Calculated properties

InSc₃YN₅ in R3m, no. 160 by PET-OMat-S (machine-learned potential) => lowest optical phonon frequency at Γ (imaginary shown as negative) 84.44 cm^-1
bismuth scandate (BiScO₃) in R3m, no. 160 by LAK => calculated minimum direct energy gap 3.937 eV